Calculated properties

Compound, Space group, System, Method, Mean nearest-neighbour distance [Å], Geometric slab thickness excluding atomic radii [Å], Minimum atomic pair distance r_min [Å]
Cd4As2S, "P3m1, No. 156", "(11-20) face, 4.4 Å film", PBEsol, 2.476, 3.208, 2.373
CdSnSbBi, R3m, "(11-20) surface, 9.4 Å film", PBEsol, 2.802, 8.007, 2.738